With PBEsol, we obtain for Si: silicon with 1 C, 1 F and 1 H added, and 2 Si removed, structure ed0f1a an energy relative to the starting structure of -0.84 eV.